First-principles data

When Sr-substituted polar orthorhombic Hf0.5Zr0.5O2 with Sr on 3.12% of cation sites and 1.56% of the O sites vacant to compensate it ((001)-oriented film at +3% biaxial strain, single Zr16Hf15SrO63 special quasirandom structure) is calculated with r2SCAN+rVV10, the mean polar displacement of the anions from their fluorite sites is 0.234 angstrom.